First-principles data

HSE predicts that trigonal BaCa<sub>2</sub>SrNb<sub>2</sub>O<sub>9</sub> in P-3m1 (remark: doubtful: the cell and its end members may not have kept one structure) has an enthalpy of mixing ΔH<sub>mix</sub> from the P-3m1 end members Ba<sub>3</sub>SrNb<sub>2</sub>O<sub>9</sub> and Ca<sub>3</sub>SrNb<sub>2</sub>O<sub>9</sub> of 1.608 meV/atom.